DFT results

At the r2SCAN+rVV10 level, AcIF2 in P-3m1 shows an in-plane electron effective mass m*ab of 0.69 mₑ and an electron mass parallel to the c-axis of 1.1 mₑ.
At the r2SCAN level, KNa2Tl3F6 in C2/m shows a b-axis electron effective mass of 0.31 mₑ, an electron effective mass at 24° from [101] of 1.0 mₑ and an electron effective mass at 18° from [10−1] of 12 mₑ.
At the r2SCAN level, CsNpVO6 in Imma shows an electron effective mass along the a axis of 0.51 mₑ, an electron mass parallel to the c-axis of 1.0 mₑ and a b-axis electron effective mass of 1.8 mₑ.
At the r2SCAN+rVV10 level, KLi2Br3 in Immm shows an electron effective mass along the a axis of 0.37 mₑ, an electron mass parallel to the c-axis of 0.38 mₑ and a b-axis electron effective mass of 0.40 mₑ.
At the r2SCAN+rVV10 level, Rb3Ce2HoS6 in C2/m shows a conduction-band effective mass at 4° from the normal to the (001) plane of 0.98 mₑ and an electron effective mass perpendicular to that direction of 1.2 mₑ.
According to r2SCAN+U+rVV10, RbFeBr3 in P-1 has an effective mass mn* for electrons 11° away from the a axis of 16 mₑ.
At the r2SCAN+U+rVV10 level, Fr3Mn2Cl7 in I4/mmm shows an in-plane electron effective mass m*ab of 0.38 mₑ and an electron mass parallel to the c-axis of 0.63 mₑ.
According to r2SCAN+rVV10, BiSI in P21/m has a b-axis electron effective mass of 0.21 mₑ, an effective mass mn* for electrons 13° away from the a axis of 0.28 mₑ and a conduction-band effective mass at 13° from the normal to the (001) plane of 1.4 mₑ.
At the r2SCAN level, Li5CuO2S in P4/mmm shows an in-plane electron effective mass m*ab of 0.73 mₑ and an electron mass parallel to the c-axis of 2.1 mₑ.
According to r2SCAN, NaIrF6 in C2/m has a b-axis electron effective mass of 14 mₑ.
At the r2SCAN level, Rb2KCdH5 in I4/mcm shows an in-plane electron effective mass m*ab of 0.61 mₑ and an electron mass parallel to the c-axis of 0.51 mₑ.
According to r2SCAN, CsKZnSn in P21/m has a b-axis electron effective mass of 0.55 mₑ, an electron effective mass along the a axis of 0.86 mₑ and an out-of-plane (⊥ ab) electron effective mass m* of 6.5 mₑ.
According to r2SCAN, CuAlF6 in R-3 has an in-plane electron effective mass m*ab of 19 mₑ and an electron mass parallel to the c-axis of 8.1 mₑ.
According to r2SCAN, Ti2NiOsSb2 in I-42d has an in-plane electron effective mass m*ab of 0.95 mₑ and an electron mass parallel to the c-axis of 1.8 mₑ.
At the r2SCAN level, AgZn2InS4 in I-42m shows an in-plane electron effective mass m*ab of 0.18 mₑ and an electron mass parallel to the c-axis of 0.19 mₑ.
According to r2SCAN, LiTlS2 in I-42d has an in-plane electron effective mass m*ab of 0.31 mₑ and an electron mass parallel to the c-axis of 0.37 mₑ.
At the r2SCAN+U level, MgTi3O6 in R-3 shows an in-plane electron effective mass m*ab of 8.0 mₑ and an electron mass parallel to the c-axis of 2.5 mₑ.
At the r2SCAN+rVV10 level, CaCeCuSe3 in Cmcm shows an electron effective mass along the a axis of 0.57 mₑ, an electron mass parallel to the c-axis of 1.6 mₑ and a b-axis electron effective mass of 1.6 mₑ.
According to r2SCAN+rVV10, C34H26Co2N8O10 in P-1 has an electron effective mass at 16° from [1−11] of 36 mₑ.
At the r2SCAN level, Ba2Sb2O7 in Imma shows a b-axis electron effective mass of 0.33 mₑ, an electron effective mass along the a axis of 0.36 mₑ and an electron mass parallel to the c-axis of 0.37 mₑ.
At the r2SCAN+rVV10 level, Ba2FeSbS5 in Pnma shows an electron mass parallel to the c-axis of 14 mₑ.
According to r2SCAN+rVV10, ZrSnTe4 in Cmc21 has an electron effective mass along the a axis of 0.32 mₑ, an electron mass parallel to the c-axis of 0.57 mₑ and a b-axis electron effective mass of 0.59 mₑ.
According to r2SCAN+rVV10, Cd2Zn2Te3Se in C2 has a conduction-band effective mass at 31° from the normal to the (001) plane of 0.11 mₑ, a b-axis electron effective mass of 0.11 mₑ and an effective mass mn* for electrons 31° away from the a axis of 0.11 mₑ.
According to r2SCAN+rVV10, Nd2Br3 in C2/m has a b-axis electron effective mass of 0.75 mₑ, an out-of-plane (⊥ ab) electron effective mass m* of 1.6 mₑ and an electron effective mass along the a axis of 5.0 mₑ.
According to r2SCAN+rVV10, C10H8N2O2 in Pc has an electron m* at 6° relative to the c axis of 4.0 mₑ, a b-axis electron effective mass of 7.4 mₑ and a me* at 6° from the (100) plane normal of 33 mₑ.
According to r2SCAN, Na3Sr2TaO6 in C2/m has a conduction-band effective mass at 12° from the normal to the (001) plane of 0.41 mₑ, a b-axis electron effective mass of 0.63 mₑ and an effective mass mn* for electrons 12° away from the a axis of 0.66 mₑ.
According to r2SCAN+rVV10, KAuTe3 in C2/c has a [101]-direction electron mass of 0.25 mₑ, a b-axis electron effective mass of 0.69 mₑ and an electron effective mass at 8° from [10−1] of 1.7 mₑ.
At the r2SCAN level, TlLuBeF6 in P21/m shows a b-axis electron effective mass of 0.68 mₑ, a conduction-band effective mass at 8° from the normal to the (001) plane of 1.0 mₑ and an effective mass mn* for electrons 8° away from the a axis of 1.5 mₑ.
According to r2SCAN+rVV10, Ta3PoI7 in P3m1 has an in-plane electron effective mass m*ab of 2.3 mₑ and an electron mass parallel to the c-axis of 0.60 mₑ.
At the r2SCAN+rVV10 level, WMoSe2S2 in P-3m1 shows an in-plane electron effective mass m*ab of 0.29 mₑ.
At the r2SCAN+rVV10 level, RbZnPuTe3 in Cmcm shows an electron mass parallel to the c-axis of 1.9 mₑ and an electron effective mass along the a axis of 6.6 mₑ.
At the r2SCAN+rVV10 level, Cs2GdTbTe4 in P-3m1 shows an in-plane electron effective mass m*ab of 0.50 mₑ and an electron mass parallel to the c-axis of 0.62 mₑ.